[harmonic transition-state theory on optB88-vdW//rev-vdW-DF2] surface reaction BH2OC(CH3)(CHC(CH3)(O))_ads → acac_ads + BH2_ads on Rh(100), acac: acetylacetonate (remark: the same calculation in rev-vdW-DF2 missed its lab check on barriers; a lower, chelated state may have been missed; further bonds break past the saddle): log₁₀ of the forward rate constant kf (s⁻¹) at 200 °C = 4.4, log₁₀ of the forward rate constant kf (s⁻¹) at 300 °C = 5.9, log₁₀ of the forward rate constant kf (s⁻¹) at 400 °C = 7.0
[harmonic transition-state theory on rev-vdW-DF2] reaction Si2H6* → 2 SiH3* on Si-terminated tetragonal MoSi2(112) precovered with 4.0 N(CH3)2 per nm², periodic surface cell of 1.24 square nanometres (remark: this method missed its lab check on clean surfaces' barriers; the barrier may be too high, as the path starts above the reactants' lowest state): log₁₀ of the forward rate constant kf (s⁻¹) at 200 °C = -3.9, log₁₀ of the forward rate constant kf (s⁻¹) at 300 °C = -1.4, log₁₀ of the forward rate constant kf (s⁻¹) at 400 °C = 0.4, log₁₀ of the reaction probability per gas-surface collision at 300 °C, without blocking by the layer = -14.0
[harmonic transition-state theory on rev-vdW-DF2] SiIOH_ads → SiOH_ads + I_ads on silicon-terminated Mo5Si3(110) (remark: this method missed its lab check on barriers): log₁₀ of the forward rate constant kf (s⁻¹) at 200 °C = 9.6, log₁₀ of the forward rate constant kf (s⁻¹) at 300 °C = 10.2, log₁₀ of the forward rate constant kf (s⁻¹) at 400 °C = 10.5, log10 of the reverse rate coefficient in s⁻¹ per surface site at 300 °C, for unit coverages of the reacting species = 4.5
[harmonic transition-state theory on optB88-vdW//rev-vdW-DF2] CH3CC(ads) → CH2CC(ads) + H(ads) on HfN(100) with mixed Hf/N termination (remark: the same calculation in rev-vdW-DF2 missed its lab check on barriers): log₁₀ of the forward rate constant kf (s⁻¹) at 200 °C = 2.2, log₁₀ of the forward rate constant kf (s⁻¹) at 300 °C = 4.0, log₁₀ of the forward rate constant kf (s⁻¹) at 400 °C = 5.2, log10 of the reverse rate coefficient in s⁻¹ per surface site at 300 °C, for unit coverages of the reacting species = 1.5